InNaRb₂Cl₄ [P2/m]
functional: PET-OMat-S (machine-learned potential)
average volume per atom: 33.0 Å³/atom

PtCuGa4 [P4/mmm]
functional: PET-OMat-S (machine-learned potential)
average volume per atom: 17.4 Å³/atom